Calculated properties

Q: What does PBEsol on HSE06 geometries give for Zn-site Tc in wurtzite ZnO (charge +2, spin 1/2, about Cs symmetry, nucleus: Zn with 4 O at 1.92 to 2.10 Å, 3.04 Å from the atom with the most spin, mean of 2 alike) (remark: the ground state is unsure; the isotropic part lacks core polarization)?
A: The ⁶⁷Zn isotropic hyperfine interaction A_iso is 5.25 MHz and the ⁶⁷Zn anisotropic hyperfine constant b (A∥ = a + 2b) is 0.33 MHz.

Q: What does DD-PBE0 on HSE06 geometries give for F on O's site next to Zn on In's site in bixbyite In2O3 [Ia-3] (charge +1, spin 1/2, on the In site with 6 O at a mean 2.19 Å, about C1 symmetry, nucleus: Zn with 5 O at 2.04 to 2.12 Å, part of the defect, 2.06 Å from the atom with the most spin) (remark: the isotropic part lacks core polarization)?
A: The ⁶⁷Zn isotropic hyperfine interaction A_iso is -60.0 MHz and the ⁶⁷Zn anisotropic hyperfine constant b (A∥ = a + 2b) is -4.52 MHz.

Q: What does HSE06 hybrid DFT give for the Ga_Al–Zn_Al complex in wurtzite aluminium nitride (charge +1, spin 1, about Cs symmetry, nucleus: Zn with 4 N at 1.92 to 2.15 Å, part of the defect, 2.15 Å from the atom with the most spin) (remark: the isotropic part lacks core polarization)?
A: The ⁶⁷Zn isotropic hyperfine interaction A_iso is -68.1 MHz and the ⁶⁷Zn anisotropic hyperfine constant b (A∥ = a + 2b) is -2.15 MHz.

Task: estimate the HSE06 hybrid DFT result for Zn on Ga's site next to Zn on Ga's site in beta-Ga2O3 [C2/m] (charge -1, spin 1/2, on the Ga site with 4 O at a mean 1.84 Å and the Ga site with 4 O at a mean 1.84 Å, about Cs symmetry, nucleus: Zn with 4 O at 1.89 to 1.99 Å, part of the defect, 1.99 Å from the atom with the most spin, mean of 2 alike) (remark: the isotropic part lacks core polarization).
Answer: ⁶⁷Zn isotropic hyperfine interaction A_iso -13.5 MHz and ⁶⁷Zn anisotropic hyperfine constant b (A∥ = a + 2b) -1.61 MHz

Q: What does r2SCAN on HSE06 geometries give for the Zn_Ga–V_O complex in monoclinic indium gallium zinc oxide [P2/m] (Ga and Zn ordered in rows, charge 0, spin 1/2, on the O site with 2 Ga and 2 Zn at a mean 1.99 Å, about Cs symmetry, nucleus: Zn with 4 O at 1.97 to 2.12 Å, part of the defect, 3.35 Å from the atom with the most spin) (remark: this charge is never the stable one; the isotropic part lacks core polarization)?
A: The ⁶⁷Zn isotropic hyperfine interaction A_iso is 57.6 MHz and the ⁶⁷Zn anisotropic hyperfine constant b (A∥ = a + 2b) is 3.63 MHz.

Q: What does HSE06 hybrid DFT give for the F_O–Zn_Al complex in alpha-aluminium oxide (charge -1, spin 1/2, about C1 symmetry, nucleus: Zn with 3 O at 1.93 to 2.24 Å and 1 F at 2.06 Å, part of the defect and with the most spin) (remark: this charge is never the stable one; the isotropic part lacks core polarization)?
A: The ⁶⁷Zn isotropic hyperfine interaction A_iso is 437 MHz and the ⁶⁷Zn anisotropic hyperfine constant b (A∥ = a + 2b) is 7.27 MHz.